DFT results

According to PBE+D3, a 2D form of AlBN₂ has a CBM depth below vacuum of 1.97 eV.